Simulation summary

Within r2SCAN meta-GGA, Sc2SbTe (space group R-3m, #166) is found to have a net magnetic moment μ of 0.00 μB per atom.

Within HSE06 hybrid DFT, Ba3BiN (space group P6_3/mmc, #194) is found to have a net magnetic moment μ of 0.00 μB per atom.

Within r2SCANh, SrZr2O5 (space group Pnma, #62) is found to have a net magnetic moment μ of 0.00 μB per atom.

Within r2SCAN meta-GGA, YbSe2 (space group P4/nmm, #129) is found to have a net magnetic moment μ of 0.21 μB per atom.

Zn3BeSe4 (space group I-42m, #121) was studied in r2SCAN meta-GGA, where its net magnetic moment μ equals 0.00 μB per atom.

ferroelectric LiTaO3 (space group R3c, #161) was studied in PBE0, where its net magnetic moment μ equals 0.00 μB per atom.

Pt3Cu (space group Cmmm) was studied in r2SCAN meta-GGA, where its net magnetic moment μ equals 0.00 μB per atom.

AgCu2SbS4 (space group I-42m) was studied in r2SCAN meta-GGA, where its net magnetic moment μ equals 0.00 μB per atom.

YbBr2 (space group Pbcn, #60) was studied in r2SCAN meta-GGA, where its net magnetic moment μ equals 0.00 μB per atom.

Ca2SiO4 (space group Imma, #74) was studied in r2SCAN meta-GGA, where its net magnetic moment μ equals 0.00 μB per atom.

Cu5Sn2 (space group Cmcm, #63) was studied in GGA-PBEsol, where its net magnetic moment μ equals 0.00 μB per atom.

Within r2SCAN+rVV10, ordered SnSe0.75S0.25 (space group Pm, #6) is found to have a net magnetic moment μ of 0.00 μB per atom.

Bi6O8S (space group R-3, #148) was studied in r2SCANh, where its net magnetic moment μ equals 0.00 μB per atom.

Within r2SCAN meta-GGA, Ti2AlB2 (space group Cmmm, #65) is found to have a net magnetic moment μ of 0.00 μB per atom.

Ta2Nb3Mo2 (space group I4mm, #107) was studied in r2SCAN meta-GGA, where its net magnetic moment μ equals 0.00 μB per atom.

Within r2SCANh, Zn2SnGeP4 (space group I-4, #82) is found to have a net magnetic moment μ of 0.00 μB per atom.

SiSeS (space group P21/c) was studied in r2SCAN+rVV10, where its net magnetic moment μ equals 0.00 μB per atom.

Within r2SCAN+rVV10, Ag2HgGeSe4 (space group I-4) is found to have a net magnetic moment μ of 0.00 μB per atom.

Sm2MnRhO6 (space group P2_1/c, #14) was studied in r2SCAN meta-GGA (remark: 4f moments left out), where its net magnetic moment μ equals 0.00 μB per atom.

Within GGA-PBEsol, YGe2 (space group Cmmm) is found to have a net magnetic moment μ of 0.00 μB per atom.

Ti3Ge (space group I-4, #82) was studied in r2SCAN meta-GGA (remark: the magnetic order is undecided), where its net magnetic moment μ equals 0.00 μB per atom.

Within r2SCAN+rVV10, LiSiB (space group F-43m, #216) is found to have a net magnetic moment μ of 0.00 μB per atom.

Within r2SCAN meta-GGA, ZrCu4Si3 (space group P4/mmm, #123) is found to have a net magnetic moment μ of 0.00 μB per atom.

Within r2SCAN+rVV10, AgHg2AlS4 (space group I-4, #82) is found to have a net magnetic moment μ of 0.00 μB per atom.